First-principles data

We ran PBEsol on magnesium boron nitride (#123) (+1.5% biaxial strain parallel to (001)) and found that its lowest optical-branch frequency at the BZ center (negative for an imaginary mode) is 145.5 1/cm.
We ran r²SCAN on Ga1 In1 O7 Zn4 (#194) (+1.2% biaxial strain parallel to (0001)) and found that its energy difference ΔE with respect to the unstrained lattice is 2.841 meV atom⁻¹ and its average in-plane normal stress (+ tensile, − compressive) is 3.163 GPa.
We ran PBEsol on CuTe2 (Pnnm) and found that its average DOS within approximately ±0.2 eV of the Fermi level is 0.567 states/eV per atom, its ħω_p (directional average) is 4.743 eV and its orientationally averaged ρλ figure of merit is 14.33 10⁻¹⁶ Ω m².
When Er3As2S (P-3m1) (on the lattice of Sc3As2S) is calculated with SevenNet-l3i5 (machine-learned potential) (remark: without LO-TO splitting), the top zone-centre optical mode is 305 1/cm.
We ran PBEsol on Ca2MoSeO8 (I-4) and found that its B0 is 86 GPa.
When Sb1 Te2 (#12) is calculated with r²SCAN, the mean bond length between the Sb site and its 5 nearest neighbours is 3.038 Å.
When magnesium cyanamide (#194) is calculated with PET-MAD-S 1.6 (machine-learned potential), the average κL at 300 K is 22.54 W/m-K, the κL (⊥ c, 300 K) is 21.54 W/m-K, the κL along the c axis at 300 K is 24.54 W/m-K and the orientation-averaged phonon thermal conductivity at 300 K for isotopically pure material is 23.32 W/m-K.
When AgSbS (Pmn21) is calculated with HSE06, the atomic volume is 23.3 Å³/atom.